formula, symmetry, case, functional, remark, result
Y3Sc4GaN8, "Pmmm, orthorhombic", -, PET-OMat-S (machine-learned potential), -, VRH shear modulus G 114.8 GPa; isotropic Young's modulus in the Voigt–Reuss–Hill (VRH) scheme 281.8 GPa
Yb3SnO, "Pm-3m, cubic", same cell size and shape as Sr3SnO, PBEsol, -, VRH shear modulus G 27.66 GPa; isotropic Young's modulus in the Voigt–Reuss–Hill (VRH) scheme 52.32 GPa; C11 40.83 GPa; C12 3.19 GPa; C44 35.79 GPa
BaSrZr2O6, "Amm2, orthorhombic", -, PBEsol, -, VRH shear modulus G 85.89 GPa; isotropic Young's modulus in the Voigt–Reuss–Hill (VRH) scheme 216.2 GPa; Poisson's ratio (Voigt–Reuss–Hill average) 0.258; longitudinal sound velocity vl (polycrystalline) 6.708 km/s; aggregate shear-wave velocity VS 3.829 km/s
TaCo, "Pm-3m, cubic", -, PET-OMat-S (machine-learned potential), not the ground state, VRH shear modulus G 49.36 GPa; isotropic Young's modulus in the Voigt–Reuss–Hill (VRH) scheme 136.6 GPa; C11 234.8 GPa; C12 175.3 GPa; C44 69.33 GPa; Poisson's ratio (Voigt–Reuss–Hill average) 0.383